Calculated properties

A Mo atom (in F5Mo; bonded to 5 F, and to O of the surface) of reacted MoF6 (split into F5MoO (with O from the slab, on In) and F (on In)) on hydroxylated bixbyite In2O3(111), with 3.4 bridging OH per nm² (coverage 0.56 per nm²) was studied in r2SCAN ΔSCF on r2SCAN+rVV10 geometries (remark: not checked against measurements; other products may be lower; less sure, as electrons probably drifted into a level that the hole pulls down; less sure for a transition metal in a compound), where its Mo 3d5/2 XPS peak shift in binding energy, referenced to Mo with 6 bonded F neighbours in MoF6 vapour equals -5.81 eV and its final-state relaxation contribution to the Mo 3d5/2 chemical shift from molybdenum bonded to 6 fluorine atoms in the free MoF6 molecule equals -2.93 eV.

A Mo atom (in Cl4HMo; bonded to H and 4 Cl) of reacted MoOCl4 (split into Cl4Mo (on H) and O (on Si)) on Si(100)-(2×1) with two H atoms per dimer, one at each end (surface coverage 0.85 nm⁻²) was studied in PBEsol ΔSCF on r2SCAN+rVV10 geometries (remark: not checked against measurements; other products may be lower; less sure, as electrons probably drifted into a level that the hole pulls down; about the mean of a spin-split line; less sure for a transition metal in a compound), where its Mo 3d5/2 core-electron binding energy shift (ΔCEBE) from Mo attached to O and 4 Cl in gaseous MoOCl4 equals -4.62 eV.

A Mo atom (bonded to 5 Cl, and to N and 2 Ta of the surface) of intact adsorbed MoCl5 on clean cubic TaN(100) in a distorted geometry (surface coverage 0.65 nm⁻²) was studied in r2SCAN ΔSCF on r2SCAN+rVV10 geometries (remark: not checked against measurements; the thin slab distorts; the surface is metastable, as it has a lower form; may be in another magnetic state; the slab is probably too thin, so it may be 0.4 eV off; less sure for a transition metal in a compound), where its Mo 3d5/2 core-level shift vs. Mo bonded to 6 C in gaseous molybdenum hexacarbonyl (adsorbate-free surface work function added) equals -3.29 eV, its initial-state part of the Mo 3d5/2 shift (relative to Mo bonded to 6 C in gaseous hexacarbonylmolybdenum, after adding the adsorbate-free surface's work function) equals -0.11 eV and its final-state (screening) part of the Mo 3d5/2 shift (relative to Mo bonded to 6 C in gaseous hexacarbonylmolybdenum, after adding the adsorbate-free surface's work function) equals -3.18 eV.

A Mo atom (bonded to 2 O and 2 Cl, and to O of the surface) of intact adsorbed MoO2Cl2 on hydroxylated monoclinic HfO2(001), with 7.6 bridging OH per nm² (coverage 0.95 per nm²) was studied in HSE06 ΔSCF on r2SCAN+rVV10 geometries (remark: not checked against measurements; less sure, as electrons probably drifted into a level that the hole pulls down; less sure for a transition metal in a compound), where its ΔBE(Mo 3d5/2) vs. Mo bonded to 2 O and 2 Cl in MoO2Cl2(g) equals -1.54 eV.